DFT results

Ba-doped monoclinic HfO₂ (P21/c) with Ba on 3.12% of cation sites and charge-compensating vacancies on 1.56% of O sites, epitaxially strained to the (001) plane of the polar phase at 0% biaxial strain, in its own lowest-energy orientation, single Hf₃₁BaO₆₃ SQS / DFT (PBEsol) (remark: not checked against measurements) / theoretical band gap Eg (counting any defect levels): 4.0 eV
Er-substituted wurtzite GaN (4.17% cation-site substitution), zero stress, one Ga₄₆Er₂N₄₈ special quasirandom structure (SQS) / hybrid DFT (HSE06) (remark: this method missed its lab check; 4f levels left out) / theoretical band gap Eg (counting any defect levels): 3.2 eV
cerium-doped Pca2_1 ZrO₂ (6.25% of cation sites) with the dopants filling neighbouring cation planes perpendicular to the polar c axis successively, Zr₃₀Ce₂O₆₄ cell at zero stress, coherent polarization reversal along the Pbcm pathway, O ions moving across the cation planes / HSE06 on r2SCAN+rVV10 geometries / theoretical band gap Eg (at the transition state): 3.9 eV
polar orthorhombic HfO₂ with Ti substituting for 12.5% of the cations, zero stress, one Hf₂₈Ti₄O₆₄ special quasirandom structure (SQS) / HSE06 on r2SCAN+rVV10 geometries (remark: not checked against measurements) / theoretical band gap Eg (counting any defect levels): 4.6 eV
Te-substituted Hf₀.₅Zr₀.₅O₂ with the tetragonal P42/nmc structure and an Te cation fraction of 6.25%, zero stress, one Hf₁₅Zr₁₅Te₂O₆₄ special quasirandom structure (SQS) / DFT (PBEsol) (remark: not checked against measurements) / theoretical band gap Eg (counting any defect levels): 3.4 eV
AbA BaC-stacked antiparallel heterobilayer of SnS₂ on H-MoTe₂, stacking written from the bottom layer up, anion sites capitalized, lattice mismatch fully accommodated by strain / optB86b-vdW (remark: not checked against measurements; rough, as the gap is nearly or fully closed) / theoretical band gap Eg: 0.1 eV
oxygen-deficient HfO₂ in the antipolar Pbca phase, with 1.56% of oxygen sites empty and no charge compensation, in its most stable orientation for a coherent match to the (111) plane of the polar polymorph under +2% biaxial strain, Hf₃₂O₆₃ supercell / HSE06 on r2SCAN+rVV10 geometries (remark: not checked against measurements) / theoretical band gap Eg (counting any defect levels): 2.6 eV
polar orthorhombic (Pca21) HfO2, (101) film at 0% biaxial strain / DFT-LDA (remark: not checked against measurements) / theoretical band gap Eg: 4.4 eV